Formula & Space group & Case & Functional & Remark & Result \\
\hline
gaseous MoCl4(OMe) & - & name: tetrachloro(methoxo)molybdenum & binary-encounter-Bethe (BEB) theory on G0W0 levels//ωB97X-D3(BJ) & not checked against measurements & total EI cross section (70 eV) 23.5 Å²; total EI cross section (100 eV) 22.7 Å²; total EI cross section (200 eV) 17.8 Å²; total EI cross section (500 eV) 10.3 Å²; total EI cross section (1000 eV) 6.23 Å² \\
hafnium silicate (HfSiO4) & I41/amd & point defect Co_{Hf}, charge -1, spin 2, about C2v symmetry, nucleus: O with 1 Si at 1.59 Å and 1 Hf at 2.01 Å, 2.64 Å from the atom with the most spin, mean of 2 alike & r2SCAN on HSE06 geometries & - & ¹⁷O CQ -3.19 MHz; atomic spin population (Voronoi partitioning) 0.022 electrons \\
amorphous Ta36Al54C10 & - & melt-quenched & GGA-PBEsol & a learned potential made the glass & minimum C–C pair distance r_min 2.68 Å; shortest C–Ta nearest-neighbor distance 2.03 Å; shortest C–Al nearest-neighbor distance 1.96 Å; minimum Ta–Ta pair distance r_min 2.59 Å; shortest Ta–Al nearest-neighbor distance 2.54 Å; minimum Al–Al pair distance r_min 2.42 Å \\
RhCl(CO)2 adsorbed on Rh(111) precovered with 15.9 Zn per nm² & - & 1.01 nm² cell & rev-vdW-DF2 & it may split as it lands & net charge of the adsorbed species by Bader analysis -0.80 e; ΔΦ (after minus before adsorption) 0.78 eV; highest unscaled harmonic adsorbate frequency ω_max 1994 cm-1 \\
β-gallium oxide & C2/m & point defect W_{Ga}, charge +1, spin 1, on the Ga site with 6 O at a mean 2.00 Å, about C1 symmetry, nucleus: Ga with 6 O at 1.92 to 2.08 Å, 3.1 Å from the atom with the most spin & DD-PBE0 on HSE06 geometries & - & e²qQ/h for ⁶⁹Ga 11.3 MHz; atomic spin population (Voronoi partitioning) 0.014 electrons \\
clean Mo(110) surface & - & band of the C-C stretch of CH bonded to two C and two Mo (mixed with the bend of CH bonded to two C and three Mo; bend of CH bonded to two C and two Mo; one mode per cell) at the reacting site after the step Pt(MeCp)Me3 → Pt(MeCp)Me2* + Me*, lateral cell size 1.1 nm² & GGA-PBEsol & such values missed their lab check in r2SCAN+rVV10; other bonds also changed, which the equation doesn't show; the product may have lower forms & harmonic vibrational wavenumber ν̃ 859 cm-1 \\
disilicon dinitride oxide (Si2N2O) & Cmc21 & B_{Si}–P_{Si} center, most stable geometry for each charge state & DD-r2SCAN & the pair may not be bound; not checked against measurements & E(0/−2) - E_VBM 6.27 eV; pressure dependence of the (0/-2) level above EV, d(ET − EV)/dP 26 meV/GPa; pressure dependence of the (0/-2) level depth below EC, d(EC − ET)/dP 37 meV/GPa \\
adsorbate-free rutile-type SnO2(110) & - & ordered monolayer of the carboxylic acid C8H8O2 (R-COOH → RCOO* + H*, R = benzyl, H* on a surface anion), molecules packed at 2.33 per nm², 1 to a cell & optB88-vdW on rev-vdW-DF2 geometries & this kind of calculation missed its lab check; sensitive to the slab's thickness; such changes were mostly too negative & change in work function after coating, taken as the vacuum-level step with band bending neglected -2.20 eV \\